α-cristobalite SiO₂(101) with 4.9 Q³ silanols/nm², C atom (in C8H20MoN3; bonded to N and 3 C; one of 2 alike) of the adsorbed product of the step O-Mo(NtBu)2(NMe2)* + NH3 → O-Mo(NtBu)2(NH2)* + HNMe2 (earlier: Mo(NtBu)2(NMe2)2 binds at O-H and loses NMe2 as HNMe2), areal coverage of 0.61 per square nanometer by r2SCAN ΔSCF on r2SCAN+rVV10 geometries (remark: not checked against measurements; the product may have lower forms) => core-level C 1s binding-energy shift (relative to C bonded to N and 3 C in gaseous Mo(NtBu)2(NMe2)2) 0.47 eV, initial-state part of the C 1s shift (relative to C bonded to N and 3 C in gaseous Mo(NtBu)2(NMe2)2) 0.90 eV, final-state (screening) part of the C 1s shift (relative to C bonded to N and 3 C in gaseous Mo(NtBu)2(NMe2)2) -0.43 eV
bare (0001)-oriented ruthenium surface, C atom (in C8H10ORu; bonded to O and Ru, and to 2 Ru of the surface) of reacted RuCpEt(CO)2 (split into C8H10ORu (on Ru) and CO (on Ru)), areal coverage of 0.99 per square nanometer by RPBE ΔSCF on r2SCAN+rVV10 geometries (remark: not checked against measurements; other products may be lower) => core-level C 1s binding-energy shift (relative to C bonded to O and Ru in gaseous RuCpEt(CO)2, after adding the adsorbate-free surface's work function) -2.00 eV